First-principles data

Within PBEsol, CuAgV2O6 in Immm is found to have an atomic volume of 9.7 Å3/atom.